DFT results

Q: What does PET-OMAD-S (machine-learned potential) give for neutral antisite P on the Cu sublattice (site 2 of 2) in Zr₂Cu₂GeSiP₂ (P4̄m2) (32-atom cell, from the pure elements)?
A: The formation energy E_f is 2.34 eV.

Task: estimate the DFT-LDA result for neutral antisite Sc on the Cu sublattice (site 1 of 2) in Y₅ScCu₄ (P4/mmm) (40-atom cell, from the pure elements) (remark: doubtful: it includes the strain energy of another functional's geometry).
Answer: formation energy E_f 1.12 eV

Task: estimate the HSE06 hybrid DFT result for neutral antisite Ag on the Al sublattice in Ca₅Ag₂Al (Fmmm) (32-atom cell, from the pure elements) (remark: doubtful: it includes the strain energy of another functional's geometry).
Answer: formation energy E_f -0.06 eV

Q: What does r2SCAN+D3(BJ)+SOC give for a neutral Ag monovacancy in CaPd₂Ag₄ (I4/mmm) (28-atom cell, from the pure elements) (remark: doubtful: it includes the strain energy of another functional's geometry)?
A: The formation energy E_f is 0.82 eV.

Q: What does r2SCAN meta-GGA give for a neutral In-on-Mg antisite in Mg3Rh2NiIn3 (P-62m) (27-atom cell, from the pure elements)?
A: The formation energy E_f is 0.24 eV.

Q: What does vdW-DF-cx give for a neutral Pd self-interstitial in Hf₂ZrPd₄Si₄ (C2/m) (33-atom cell, from the pure elements) (remark: doubtful: it includes the strain energy of another functional's geometry)?
A: The formation energy E_f is 2.31 eV.

Q: What does DFT (PBEsol) give for a neutral Ir monovacancy in Cs₂IrOCl₅ (Cmcm) (36-atom cell, from the pure elements)?
A: The formation energy E_f is 4.86 eV.

Q: What does HSE06 hybrid DFT give for a neutral Ru monovacancy (site 4 of 4) in Ru₄IrNiAl₆ (P4mm) (48-atom cell, from the pure elements) (remark: doubtful: it includes the strain energy of another functional's geometry)?
A: The formation energy E_f is 1.71 eV.

Q: What does PET-OMat-S (machine-learned potential) give for a neutral W monovacancy (14-fold site) in WMoCr (P3m1) (36-atom cell, from the pure elements)?
A: The formation energy E_f is 3.12 eV.

Q: What does HSE06 hybrid DFT give for a neutral Al vacancy (12-fold site) in Mo3Co2PtAl2 (Pm) (32-atom cell, from the pure elements) (remark: doubtful: it includes the strain energy of another functional's geometry)?
A: The formation energy E_f is -3.14 eV.

Q: What does HSE06 hybrid DFT give for a neutral Si monovacancy (site 8 of 8) in Si₂CGe (Pm) (32-atom cell, from the pure elements) (remark: doubtful: it includes the strain energy of another functional's geometry)?
A: The formation energy E_f is 1.75 eV.

Task: estimate the r2SCAN+rVV10 result for a neutral Si monovacancy (site 1 of 8) in HfTiNi₂Si₈ (P1) (36-atom cell, from the pure elements) (remark: doubtful: a label or description may not fit the structure that was computed).
Answer: formation energy E_f 0.70 eV

Task: estimate the r2SCAN+rVV10 result for a neutral Al monovacancy (site 6 of 6) in Al₆N₃P₂As (Pm) (24-atom cell, from the pure elements).
Answer: formation energy E_f 3.11 eV

Task: estimate the DFT (PBEsol) result for a neutral Ga monovacancy in BaIr₂GaSn (P4/nmm) (30-atom cell, from the pure elements).
Answer: formation energy E_f 2.57 eV

Task: estimate the r2SCAN+rVV10 result for a neutral Mo monovacancy (site 2 of 3) in TiMo₃Te₈ (Pmm2) (24-atom cell, from the pure elements).
Answer: formation energy E_f 3.32 eV

Q: What does BEEF-vdW give for neutral antisite Al on the Cr sublattice in CrFe₂Al (P4/mmm) (32-atom cell, from the pure elements) (remark: doubtful: it includes the strain energy of another functional's geometry)?
A: The formation energy E_f is -1.44 eV.

Task: estimate the GAM result for a neutral W monovacancy (next to 6 Ta and 2 Ti) in TiTa₅W₆ (C2/m) (24-atom cell, from the pure elements) (remark: doubtful: it includes the strain energy of another functional's geometry).
Answer: formation energy E_f 4.88 eV

Task: estimate the PET-OMAD-S (machine-learned potential) result for a neutral Au monovacancy (8-fold site) in BaAu₄In₆ (P6̄m2) (33-atom cell, from the pure elements).
Answer: formation energy E_f 1.06 eV

Task: estimate the r2SCAN meta-GGA result for a neutral vanadium monovacancy (site 1 of 2) in V₂HfTa₂C₅ (R3m) (40-atom cell, from the pure elements).
Answer: formation energy E_f 4.79 eV

Q: What does r2SCAN meta-GGA give for a neutral Se self-interstitial in Cd₅Zn₂S₆Se (R3m) (42-atom cell, from the pure elements)?
A: The formation energy E_f is 1.96 eV.

Task: estimate the DFT (PBEsol) result for a neutral N monovacancy (site 1 of 3) in GaAl₅N₃As₃ (P1) (24-atom cell, from the pure elements).
Answer: formation energy E_f 2.74 eV

Task: estimate the MACE-MPA-0 (machine-learned potential) result for a neutral Ag monovacancy in Ag₃PO₄ (R3c) (32-atom cell, from the pure elements).
Answer: formation energy E_f 0.13 eV

Task: estimate the PET-OMat-S (machine-learned potential) result for neutral antisite Ag on the Rb sublattice in Rb₂ScAgF₆ (Fm3̄m) (30-atom cell, from the pure elements) (remark: doubtful: the cell's symmetry or starting geometry may have kept it from a lower structure).
Answer: formation energy E_f 4.57 eV

Task: estimate the PET-OMAD-S (machine-learned potential) result for a neutral Sr monovacancy (20-fold site) in SrPt₃ (R3̄m) (36-atom cell, Pt-rich).
Answer: formation energy E_f 1.85 eV